| Crystal | Space group | Case | Method | V/N [Å3/atom] |
|---|---|---|---|---|
| VMoS4 | P-6m2 | +1.5% (0001) biaxial strain | rev-vdW-DF2 | 17.8 |
| 1T-hafnium(IV) selenide | - | - | CHGNet 0.3.0+D3(BJ) (machine-learned potential) | 23.9 |